| crystal | case | method | remark | binding energy Eb of the carbon 1s level with respect to the vacuum level of the surface without adsorbates (calibrated to one measured line) [eV] |
|---|---|---|---|---|
| monoclinic HfO₂(1̄11) hydroxylated to 2.3 bridged and 2.3 terminal OH groups/nm² | C atom (in C6H15O3Ti; bonded to H, O and 2 C; one of 2 alike) of the adsorbed product of the step O-Ti(OiPr)3* + H2O → O-Ti(OH)(OiPr)2* + iPrOH (earlier: Ti(OiPr)4 binds at O-H and loses OiPr as iPrOH), coverage 0.76 per nm² | PBEsol ΔSCF on r2SCAN+rVV10 geometries | its lab check passed, but had no case like this; the product may have lower forms | 291.29 |